DFT results

r²SCAN on r²SCAN+rVV10 geometries gives intact adsorbed N2O on clean Co(0001) surface (θ = 1.19 nm⁻²) (remark: at best metastable, as a reacted form is lower) a surface work function in the presence of the adsorbate of 5.43 eV.
r²SCAN+rVV10 gives initially bare ZrN(100), after replacing 1.2 N per nm² by 3 Cl each (0.84 nm² cell) a Bader charge state (average net charge) of newly added Cl attached to 1 Zr of -0.71 e and an average Cl-Zr distance for added Cl with 1 bonded Zr neighbors of 2.437 Å.
GGA-PBEsol gives a single V adatom on F-terminated Si(111) (one F per surface Si atom) (remark: the same calculation in r2SCAN+rVV10 missed its lab check on barriers; an idealized termination) a hopping diffusion barrier E_hop along the lowest-barrier direction of 0.149 eV.
LAK on r²SCAN geometries predicts that a Zn atom (bonded to 4 O; 3.87 Å from the defect) at an O vacancy (charge 0; the missing O was bonded to 1 In and 2 Ga; nearest metals In at 1.2 Å, Ga at 1.6 Å, Ga at 3.2 Å, Ga at 3.3 Å and Ga at 3.4 Å) in a-InGaZnO (In:Ga:Zn = 1:4:1) (remark: such values missed their lab check; a learned potential made the glass; includes a lasting rearrangement of the glass) has a zinc-67 quadrupolar coupling C_Q of 28.2 MHz.
optB88-vdW//rev-vdW-DF2 gives the reaction Ru(C2H5)Cp(CO)2* → Ru(C2H5)(CO)2* + (Cp)* on Ru(10-15) precovered with 4.1 C2H5 per nm² (1.69 nm² surface supercell) (remark: the same calculation in rev-vdW-DF2 missed its lab check on clean surfaces' barriers; the barrier may be far too high, as the path may not begin at the reactant's lowest pose; the saddle has no imaginary mode on a rigid slab; any barrier to entering the layer is left out; DFT didn't follow the whole path) a transition-state energy relative to the gas-phase reactant of -0.97 eV.
rev-vdW-DF2 gives the reaction Al(N(CH3)2)Cl2* → Al(N(CH3)2)Cl* + Cl* on Al/Cu-terminated η2-CuAl(001) (axes b < c < a) (remark: this method puts whole depositions too far uphill) a reaction energy with each species adsorbed separately of 0.03 eV.
r²SCAN predicts that an O atom (bonded to 2 In and 2 Zn; 2.75 Å from the defect) at an O vacancy with one H 3.4 Å away (charge -1; as H on metal; the missing O was bonded to 3 In and 1 Zn; the metals nearest to the vacant site are In at 1.7 Å, Zn at 2.0 Å, Zn at 2.2 Å, Zn at 2.7 Å and Zn at 3.0 Å) in amorphous In-Zn-O with In:Zn = 1:3 (remark: such values missed their lab check; a learned potential made the glass; it may ionize in a larger cell; metals trap two of the electrons, and in HSE06 such forms are almost never as stable as charge +1; the sign means little, as η is near 1) has an electric quadrupole coupling constant C_Q of the O-17 nucleus of -1.80 MHz and a ηQ of 0.98.
r²SCAN+rVV10 predicts that a C atom (in C5H7O2; bonded to O and 2 C; one of 2 alike) of reacted acetylacetone (enol) (split into C5H7O2 (on Zn) and H (on O)) on hydroxylated w-ZnO(101̄0), 3.0 OH_t + 3.0 OH_b + 3.0 H₂O per nm² (θ = 0.75 nm⁻²) (remark: other products may be lower) has a C-O bond distance of 1.26 Å, a minimum bond distance r_min(C–C) of 1.41 Å, a longest C–C bond of 1.50 Å and a height relative to the topmost heavy atom of the surface before adsorption of 1.4 Å.